Computed values

Within PBE+D3(BJ), ScAuBa2Cl8 (P4mm) is found to have an atomic volume of 27.1 Å³/atom. Bi2MnSe2Te2 (R3m) (-2% biaxial strain in the (0001) plane) was studied in rev-vdW-DF2, where its maximum spin magnetic moment on a single atom equals 4.174 μB, its E_strained − E_unstrained equals 5.743 meV atom⁻¹ and its mean biaxial stress (tension positive) equals -1.591 GPa. rubidium tin bromide (RbSnBr3) (Pm-3m) (-0.5% biaxial strain in the (111) plane) was studied in GGA-PBE, where its atomic volume equals 40.5 Å³/atom. FeMgPbH6 (F-43m) (at 4 GPa) was studied in revPBE, where its directionally averaged hole effective mass (harmonic mean) equals 2.699 m₀. Within mBJ, ZrTeO4 (Cmmm) is found to have a directionally averaged hole effective mass (harmonic mean) of 1.692 m₀. BiAsPI (P3m1) (at 2 GPa) was studied in CHGNet 0.3.0 (machine-learned potential), where its atomic volume equals 27.7 Å³/atom. FeVN2 (P-4m2) was studied in GGA-PBE, where its electronic density of states near the Fermi level (within about 0.2 eV) equals 0.740 states/eV per atom, its mean magnitude of the group velocity on the Fermi surface equals 2.233 10⁵ m/s, its spin polarization P close to the Fermi level equals 1.12 % and its maximum spin magnetic moment on a single atom equals 0.375 μB. ordered Mg0.5Cd0.5S0.5Se0.5 (P3m1) (+2.4% uniaxial strain along [11-20]) was studied in GLLB-SC, where its m_e* equals 0.21 m₀.